First-principles data

Within r2SCAN, tetragonal Co1 Pd1 Y2 (P4/mmm, no. 123) is found to have an imaginary part of the interband dielectric function at 3 eV of 9.6 and an imaginary part of the interband dielectric function at 5 eV of 9.1.
Within r2SCAN, HfZr2Au4Sn4 (I-42m) is found to have a m<sub>e</sub>* of 0.62 m0.